First-principles data

Task: estimate the the study of a defect (r2SCAN, against HSE06's band edges, with one trapped carrier's self-interaction removed) result for an As dopant on a Se site (As(Se)) in LaNaSe2 (C2/m).
Answer: defect formation energy E_f (E_F at midgap, most favorable chemical potentials) 0.27 eV

Task: estimate the the study of a defect (r2SCAN, against HSE06's band edges) result for interstitial H in HoZnPO (R-3m).
Answer: defect formation energy E_f (E_F at midgap, most favorable chemical potentials) 0.75 eV and formation energy of H_i⁺ at the VBM 1.40 eV

Q: What does the study of a defect (r2SCAN+rVV10, against HSE06's band edges) give for H at an interstitial site (H(i)) in Br4Cd3I4Sn2Te (P-3m1)?
A: The defect formation energy E_f (E_F at midgap, most favorable chemical potentials) is 1.23 eV.

Q: What does the study of a defect (r2SCAN+rVV10, against HSE06's band edges) give for an Al dopant on a Si site (Al(Si)) in Se2Si (Ibam)?
A: The defect formation energy E_f (E_F at midgap, most favorable chemical potentials) is 0.15 eV.

Task: estimate the the study of a defect (r2SCAN, against HSE06's band edges, with one trapped carrier's self-interaction removed) result for P on S's site in Zn2BeS3 (Cmc21).
Answer: defect formation energy E_f (E_F at midgap, most favorable chemical potentials) 0.45 eV

Q: What does the study of a defect (r2SCAN, against HSE06's band edges) give for a P dopant on a S site (P(S)) in CdGa2S4 (C2)?
A: The defect formation energy E_f (E_F at midgap, most favorable chemical potentials) is 1.30 eV.

Task: estimate the the study of a defect (r2SCAN+rVV10, against HSE06's band edges) result for a P dopant on a S site (P(S)) in MgS4Zn3 (P-43m).
Answer: defect formation energy E_f (E_F at midgap, most favorable chemical potentials) 1.02 eV

Q: What does the study of a defect (r2SCAN, against HSE06's band edges) give for Cu at an interstitial site (Cu(i)) in Ca3O8P2 (R-3m)?
A: The defect formation energy E_f (E_F at midgap, most favorable chemical potentials) is 4.07 eV and the interstitial formation energy at mid-gap (elemental reference) is 4.07 eV.